First-principles data

Q: What does HSE06+SOC give for the GaN–In₀.₀₆₂₅Al₀.₆₈₇₅Ga₀.₂₅N heterointerface on GaN(0001) (remark: this method failed a lab check: barrier for holes)?
A: The barrier height for holes going from the first layer to the second layer is 0.380 eV.

Q: What does r2SCAN+rVV10 with HSE06 band edges give for Fm-3m KF(100) on P-421m BaTe3(001)?
A: The barrier height for holes going from the film to the substrate is -1.81 eV and the barrier height for electrons going from the substrate to the film is 5.21 eV.

Q: What does r2SCAN give for Hf₃Si in P4₂/n?
A: The total magnetic moment per atom is 0.00 μ_B/atom.

Task: estimate the r2SCAN+rVV10 result for B₆As(01-12)/V₂O₅(001).
Answer: work of separation per unit area 1.52 J/m2, shortest film–substrate distance 1.39 Å and dipole-induced potential shift at the interface -2.15 eV